| Formula | Space group | System | Method | Remark | Result | observed |
|---|---|---|---|---|---|---|
| BaPdC2O6 | R-3m | - | DFT-PBEsol | - | D(E) averaged from about 0.2 eV below to about 0.2 eV above EF 0.216 states/eV per atom | - |
| EuAg2GeSi | I4mm | - | MS-PBEl | - | D(E) averaged from about 0.2 eV below to about 0.2 eV above EF 1.200 states/eV per atom; electron spin polarization in an energy window around EF 77.41 %; maximum atom-resolved spin moment 6.501 μB | - |
| Cr | Im-3m | - | DFT (LDA) | - | D(E) averaged from about 0.2 eV below to about 0.2 eV above EF 0.694 states/eV per atom; Fermi velocity averaged over the Fermi surface 5.537 10⁵ m/s | - |
| Zr3Zn4Si2 | P-62m | - | DFT-PBEsol | - | D(E) averaged from about 0.2 eV below to about 0.2 eV above EF 0.690 states/eV per atom; Hill shear modulus 48.68 GPa; aggregate Young's modulus Y (VRH) 129.8 GPa; elastic stiffness c11 158.5 GPa; elastic stiffness c12 104.5 GPa; elastic stiffness c13 116.2 GPa | - |
| IrAg2Cu2Al5 | Cm | - | MGGAC | - | D(E) averaged from about 0.2 eV below to about 0.2 eV above EF 0.262 states/eV per atom | - |
| Co3Ni | R-3m | +3% biaxial strain in the (0001) plane | AM05 | - | D(E) averaged from about 0.2 eV below to about 0.2 eV above EF 1.185 states/eV per atom; Fermi velocity averaged over the Fermi surface 2.822 10⁵ m/s; electron spin polarization in an energy window around EF -72.87 %; maximum atom-resolved spin moment 1.640 μB; E_strain 30.04 meV per atom; average in-plane stress (tensile positive) 14.38 GPa | - |
| Cu7Sn3 | C2/m | constrained to the Ni7Sn3 lattice | DFT-r2SCAN | - | D(E) averaged from about 0.2 eV below to about 0.2 eV above EF 0.262 states/eV per atom | - |
| LuSi2 | I4_1/amd | - | r2SCAN+D3(BJ) | - | D(E) averaged from about 0.2 eV below to about 0.2 eV above EF 0.322 states/eV per atom | - |
| CoPtGeSi | Pmc2_1 | shear strain of +1.8% between the [001] and [100] directions | mBEEF | - | D(E) averaged from about 0.2 eV below to about 0.2 eV above EF 0.194 states/eV per atom | - |
| Co5B2 | Cmmm | - | mBEEF | - | D(E) averaged from about 0.2 eV below to about 0.2 eV above EF 0.523 states/eV per atom; electron spin polarization in an energy window around EF -29.21 %; maximum atom-resolved spin moment 1.894 μB | - |
| Cr4Al | I4/m | - | HSEsol+SOC | - | D(E) averaged from about 0.2 eV below to about 0.2 eV above EF 0.432 states/eV per atom | - |
| CSn4 | I4_1/amd | - | HSEsol | doubtful | D(E) averaged from about 0.2 eV below to about 0.2 eV above EF 0.149 states/eV per atom | - |
| Ru2AgCu4 | R3m | +2.25% biaxial strain in the (0001) plane | OFR2 | - | D(E) averaged from about 0.2 eV below to about 0.2 eV above EF 0.888 states/eV per atom | - |
| Zn2GaMg | Pmma | +2% [001] uniaxial strain, lateral dimensions fixed | DFT-HSE06 | - | D(E) averaged from about 0.2 eV below to about 0.2 eV above EF 0.279 states/eV per atom; E_strain 2.373 meV per atom; σ_uniaxial (tensile > 0) 2.203 GPa | - |
| La2Au4Zn2AlGa | C222 | +5.4% shear strain between [100] and [010] | DFT-HSE06 | doubtful: the k-mesh, or the interpolation on it, may be too coarse | D(E) averaged from about 0.2 eV below to about 0.2 eV above EF 0.543 states/eV per atom | - |
| NiMo5 | Cmmm | - | HISS | - | D(E) averaged from about 0.2 eV below to about 0.2 eV above EF 0.698 states/eV per atom | - |
| TiNi5Cu2 | I4/mmm | - | HSE12 | - | D(E) averaged from about 0.2 eV below to about 0.2 eV above EF 0.199 states/eV per atom | - |
| SrCoHgGa2 | P4/mmm | - | vdW-DF3-opt2 | - | D(E) averaged from about 0.2 eV below to about 0.2 eV above EF 0.608 states/eV per atom | - |
| La2Sc4As2S | Cm | biaxial ε∥ = -1.6%, (001) plane | DFT-PBEsol | - | D(E) averaged from about 0.2 eV below to about 0.2 eV above EF 0.933 states/eV per atom; E_strain 4.162 meV per atom; average in-plane stress (tensile positive) -1.829 GPa | - |
| SnSi2C3 | P3m1 | - | rev-vdW-DF2 | - | D(E) averaged from about 0.2 eV below to about 0.2 eV above EF 0.266 states/eV per atom | - |
| HfRu3C | Pm-3m | biaxial ε∥ = +1.6%, (110) plane | WC | - | D(E) averaged from about 0.2 eV below to about 0.2 eV above EF 0.304 states/eV per atom; E_strain 11.38 meV per atom; average in-plane stress (tensile positive) 8.513 GPa | - |
| RuI3 | P6_3/mcm | shear strain of +4.5% between the [0001] and [1-100] directions | r2SCAN+D3(BJ) | - | D(E) averaged from about 0.2 eV below to about 0.2 eV above EF 0.959 states/eV per atom; E_strain 1.075 meV per atom; shearing stress (τ) 0.247 GPa | - |
| Ta2B | I4/mcm | +3% [100] uniaxial strain, lateral dimensions fixed | DFT-r2SCAN | - | D(E) averaged from about 0.2 eV below to about 0.2 eV above EF 0.447 states/eV per atom; E_strain 18.75 meV per atom; σ_uniaxial (tensile > 0) 14.20 GPa | - |
| Pt3S2Se2Te2 | P3m1 | - | LAK | doubtful: the k-mesh, or the interpolation on it, may be too coarse | D(E) averaged from about 0.2 eV below to about 0.2 eV above EF 0.176 states/eV per atom | - |
| WPd7Pt | Imm2 | - | DFT-r2SCAN | - | D(E) averaged from about 0.2 eV below to about 0.2 eV above EF 0.715 states/eV per atom | - |
| YTaPb | P4/nmm | - | AM05 | - | D(E) averaged from about 0.2 eV below to about 0.2 eV above EF 0.920 states/eV per atom | - |
| AuSn | Pm-3m | - | DFT-PBEsol | - | D(E) averaged from about 0.2 eV below to about 0.2 eV above EF 0.415 states/eV per atom; Hill shear modulus 5.70 GPa; aggregate Young's modulus Y (VRH) 16.77 GPa; ΔE (vs. P4/mmm phase) -2.64 meV per atom; polycrystalline Poisson's ratio ν (Hill average) 0.470; longitudinal acoustic velocity (polycrystalline average) 2.840 km s⁻¹ | AuSn (δ, P63/mmc): Young's modulus = 71 GPa (polycrystal, resonance), Poisson's ratio = 0.3 (bulk specimen, resonance) |
| TiCu2Al | P4/mmm | - | v2-sregTM | - | D(E) averaged from about 0.2 eV below to about 0.2 eV above EF 0.532 states/eV per atom; Fermi velocity averaged over the Fermi surface 5.358 10⁵ m/s; electron spin polarization in an energy window around EF 12.15 %; maximum atom-resolved spin moment 0.615 μB | - |
| CsCuCoS2 | I-4m2 | +4.5% [001] uniaxial strain, lateral dimensions fixed | DFT-PBEsol | - | D(E) averaged from about 0.2 eV below to about 0.2 eV above EF 0.818 states/eV per atom; electron spin polarization in an energy window around EF -55.70 %; maximum atom-resolved spin moment 1.895 μB; E_strain 6.965 meV per atom; σ_uniaxial (tensile > 0) 2.659 GPa | - |
| Ag2Al | Pmmn | biaxial ε∥ = -0.5%, (001) plane | DFT (LDA) | - | D(E) averaged from about 0.2 eV below to about 0.2 eV above EF 0.306 states/eV per atom; E_strain 0.367 meV per atom; average in-plane stress (tensile positive) -0.937 GPa | - |
| Sb2InSn | P4/mmm | biaxial ε∥ = -1%, (001) plane | r2SCAN+D3(BJ) | doubtful: the k-mesh, or the interpolation on it, may be too coarse | D(E) averaged from about 0.2 eV below to about 0.2 eV above EF 0.468 states/eV per atom; Fermi velocity averaged over the Fermi surface 9.016 10⁵ m/s | - |
| D022 VAl3 | - | biaxial ε∥ = +2%, (110) plane | DFT-HSE06 | - | D(E) averaged from about 0.2 eV below to about 0.2 eV above EF 0.119 states/eV per atom; E_strain 11.55 meV per atom; average in-plane stress (tensile positive) 6.221 GPa | - |